Computed values

Formula, Symmetry, System, Functional, Remark, Surface energy γ [J/m2]
GaNiTa4, #124, "(310)-oriented surface, NSP calculation", r2SCAN meta-GGA, -, 3.00
ZnTi4Si7, #119, (001)-oriented surface, r2SCAN meta-GGA, -, 1.67
AlKRb2O3, #12, (110)-oriented surface, r2SCAN meta-GGA, -, 0.44
cubic spinel Zn2GeO4, Fd-3m, (211) surface, r2SCAN meta-GGA, -, 1.31
Mg14InBi, P-6m2, (10-10) surface, r2SCAN meta-GGA, -, 0.60
quaternary Heusler SnNiCoMn, -, (110)-oriented surface, r2SCAN meta-GGA, -, 1.56
Pr12Ni6Tl, Im-3, "(110) surface, no spin", r2SCAN meta-GGA, -, 0.96
SnHg2Th, #225, (111)-oriented surface, r2SCAN meta-GGA, -, 0.55
OsNdI, #164, (0001)-oriented surface, r2SCAN+rVV10, -, 0.12
antiperovskite PdCo3N, -, (100)-oriented surface, r2SCAN meta-GGA, -, 1.97
SrBa3Sb2O9, #2, (012)-oriented surface, r2SCAN meta-GGA, -, 1.03
RhSr2, #225, (331)-oriented surface, r2SCAN meta-GGA, -, 0.52
Ba3SrCa2Mo2O12, P-4m2, (210) surface, r2SCAN meta-GGA, -, 0.95
NbTiAlO6, #102, (210)-oriented surface, r2SCAN meta-GGA, -, 1.31
Ta2TiO6, #12, (10-1)-oriented surface, r2SCAN meta-GGA, -, 1.06
Hg3Te2Br2, I213, (100) surface, r2SCAN+rVV10, -, 0.36
Pt2La3Ca, #26, (010)-oriented surface, r2SCAN meta-GGA, -, 0.57
Al3Ti10Sb3, #42, (010)-oriented surface, r2SCAN meta-GGA, -, 1.71
AlHo4S2, #63, (131)-oriented surface, r2SCAN+rVV10, -, 1.27
InZnSbTe, #160, (01-15)-oriented surface, r2SCAN+rVV10, may be polar, 0.62
Ga2CaGeN4, #121, (102)-oriented surface, r2SCAN meta-GGA, -, 1.49
Ir2SrP2, #154, (20-21)-oriented surface, r2SCAN meta-GGA, may be polar, 1.27
Sc2O2S, #194, (10-10)-oriented surface, r2SCAN+rVV10, -, 1.13
Bi4Sr8O17, #8, (100)-oriented surface, r2SCAN meta-GGA, perhaps lowered by a distortion, 0.70